When Cs2PdSbP in P21/m is calculated with r2SCAN, the total magnetic moment per atom is 0.0 Bohr magnetons per atom.
We ran r2SCAN on LaRhNH in Pmmm and found that its total magnetic moment per atom is 0.0 Bohr magnetons per atom.